Computed values

PBEsol on HSE06 geometries run on diamond cubic Si (Fd-3m), Ge on Si's site next to interstitial Si, charge -1, spin 1/2, about Cs symmetry, nucleus: Si with 4 Si at 2.35 to 2.47 Å and 1 Ge at 2.53 Å, 2.53 Å from the atom with the most spin, mean of 2 alike (remark: probably depends on the cell's size; sensitive to the k-mesh) finished: net spin on the atom (in its Voronoi cell) = 0.020 electrons